According to r²SCAN, a Zn atom (bonded to 4 O; 3.96 Å from the defect) at an O vacancy holding one H (charge -1; as H on metal; the missing O was bonded to 2 Ga and 1 Zn; nearest metals Ga at 1.4 Å, Zn at 1.8 Å, Ga at 2.2 Å, Ga at 3.1 Å and Ga at 3.2 Å) in amorphous Ga-Zn-O with Ga:Zn = 2:1 (remark: not checked against measurements; a learned potential made the glass; metals trap two of the electrons; without the cell's charged background, about 0.2 eV higher per unit of positive charge; with the core hole its sign may differ) has an initial-state Zn 1s core-level binding energy shift relative to the Zn average in the defect-free film of -0.17 eV and a ΔE_B(Zn 1s, initial state) with respect to the same site in the defect-free cell of 0.32 eV.
At the rev-vdW-DF2 level, an ordered monolayer of the phosphonic acid C11H23O3P (R-PO(OH)2 → RPO3H* + H*, R = undec-10-enyl, H* on a surface anion) on clean rutile TiO2(110) (surface density 3.49 molecules per nm², 2 in each cell) (remark: sensitive to the slab's thickness; protons moved, so the layer isn't quite the equation's product) shows a number of gauche defects in the chains of 0 per cell, a mean number of surface anchoring bonds of 1.5 per molecule and a mean O_ads–Ti_surf bond length of 2.08 Å.
According to r²SCAN, InP (space group P63mc, #186) (hexagonal wurtzite, shear plane (0001), shear direction [2-1-10], cell otherwise free to deform) (remark: on a coarse k-mesh that may miss the band edges) has an E_g at σ_max(r2SCAN) of 0.55 eV.
At the PBEsol with a finer k-mesh on r2SCAN+rVV10 geometries level, a ferroelectric Pca2_1 Hf0.5Zr0.5O2(001) film sandwiched between Ti-terminated TiN(111) electrodes under short-circuit conditions (8 cation planes thick, ordered alloy, rock-salt TiN strained to fit the film, abrupt single-domain model, polarization counted from cubic fluorite, polarized from bottom to top, with one added H atom between cation planes 2 and 3 from the bottom, one per 79 Å², neutral cell) (remark: not checked against measurements; the defect may be spread over several sites; the film became distorted at an interface) shows an incorporation energy of the added H relative to H2 at 0 K, uncorrected of 0.70 eV.
At the r2SCAN+rVV10 level, the band of the Hf-N stretch of N bonded to two C and Hf (mixed with the rock of NH2 bonded to Hf and Si; the lower in wavenumber of 2 such; one mode per cell) at the reacting site after the step N-H* + Hf(NEtMe)4 → N-Hf(NEtMe)3* + HNEtMe on α-cristobalite SiO2(101) with 4.9 NH2 per nm² (1.6 nm² cell) (remark: one of several forms of this termination; the product may have lower forms) shows an average interatomic distance in the bonds that stretch of 2.059 Å and an interatomic force constant along the bond axis, from the Cartesian Hessian of 15.6 eV/Å².
According to r²SCAN, an H atom (of a hydroxyl; nearest O at 0.976 and 2.17 Å; its O has Ga at 1.87 Å (which has 4 O), Ga at 1.96 Å (6 O)) at interstitial H (charge +1; as a hydroxyl; nearest metals Ga at 2.4 Å, Ga at 2.5 Å, In at 3.0 Å, Ga at 3.2 Å and Ga at 3.3 Å) in amorphous In-Ga oxide (In:Ga = 1:2) (remark: such values missed their lab check, which had only other elements; a learned potential made the glass; includes a lasting rearrangement of the glass) has a ²H QCC (C_Q) of 0.264 MHz and a η (EFG) of 0.06.
According to PBE0-D3(BJ) on r2SCAN+rVV10 geometries, the reaction Zn-O + HBr → Zn-Br + H-O of one molecule with one Zn-O bond in amorphous InGaZnO4 (at one 1.98 Å bond picked as typical, with the attacked Zn bonded to 4 O, and the leaving O to 3 Zn and 1 In at angles of 86°, 109° and 114° to the bond) (remark: the same calculation in r2SCAN+rVV10 missed its lab check on reaction energies; a learned potential made the glass; other bonds change too; the search is unsure in glasses with a metal; the molecule falls apart with no barrier; the attacked bond doesn't fully break; includes a lasting rearrangement of the glass) has an energy of the product minus that of the free molecule plus the empty glass of 0.93 eV.
At the LAK with a full core hole on r2SCAN geometries level, an O atom (neighbours Ga at 1.97 Å (which has 6 O), In at 2.12 Å (6 O), Ga at 2.16 Å (5 O), In at 2.16 Å (6 O)) in amorphous InGaZnO_x (In/Ga/Zn molar ratio 1/4/1) (pristine structure from quench run 3, 1 eV line broadening, absolute energy scale set by the measured peak of ZnO) (remark: not checked against measurements; a learned potential made the glass) shows a σ_peak (O K-edge absorption, 1st of 3 peaks) of 1.07 Mb, an O K-edge XAS peak cross-section (peak 2 of 3) of 0.77 Mb and a peak absorption cross section σ_peak at the oxygen K edge (3rd peak out of 3) of 0.74 Mb.